{"compound": "SiH(NMe2)3 adsorbed on Si0.5Ge0.5(100)-(2×1), with one Cl on each dimer atom", "system": "intact molecule, surface coverage 0.82 nm^-2", "method": "RPBE-D3//r²SCAN+rVV10", "remark": "not checked against measurements; the gap nearly closes, so it's sensitive to the cell and method; one random arrangement of the alloy", "ΔE_ads (negative means binding) [eV]": -0.47}